crystal & theory & remark & result \\
\hline
interface between AgMg(110) and ZrO$_2$(001) (tetragonal zirconia type) & r2SCAN+rVV10 with HSE06 band edges & - & Φ$_{Bn}$ 0.707 eV \\
InP(110) on an Ag$_3$PO$_4$(110) substrate & r2SCAN+rVV10 & - & work of separation per unit area 1.19 J/m²; minimum interfacial distance 2.20 Å; interface dipole Δ 0.395 eV \\
CdTe(110) on Ag$_2$BaSnS$_4$(001) & r2SCAN+rVV10 with HSE06 band edges & - & valence band offset E$_v$(CdTe) − E$_v$(Ag$_2$BaSnS$_4$) -0.380 eV; conduction band offset E$_c$(CdTe) − E$_c$(Ag$_2$BaSnS$_4$) -0.410 eV \\
As$_2$SO$_6$ in bilayer form & r2SCAN+rVV10 & - & separation energy per unit area 0.331 J/m²; interfacial shear stiffness 25.8 GPa/nm; interlayer gap d$_{gap}$ (nucleus to nucleus) 1.30 Å \\
Tc(0001) on a CuTe(001) substrate & r2SCAN+rVV10 & - & work of separation per unit area 1.72 J/m²; minimum interfacial distance 2.69 Å; work function difference (Tc minus CuTe) 0.119 eV \\
Hf$_{0.6}$B$_{0.4}$O$_{1.8}$/4H-SiC stack & dielectric-dependent PBE0 & a learned potential made the glass & calculated E$_g$ of the dielectric 7.01 eV \\
HfO$_2$(010) [Pbca] on hexagonal CdSe(11$\bar{2}$0) & r2SCAN+rVV10 with HSE06 band edges & - & valence band offset E$_v$(HfO$_2$) − E$_v$(CdSe) -2.46 eV; conduction band offset E$_c$(HfO$_2$) − E$_c$(CdSe) 2.09 eV \\
Li(110) on an AlInP$_2$(100) [zincblende (110)] substrate & r2SCAN+rVV10 & this method failed a lab check: work of separation & work of separation per unit area 1.76 J/m² \\